We ran PBEsol+D3(BJ) on ZnKP in No. 194 and found that its formation energy per atom is -0.4 eV/atom.
When FrAuI2Cl in I4/mmm is calculated with r2SCAN+D4, the reciprocal of the direction-averaged inverse hole effective mass is 0.270 m₀.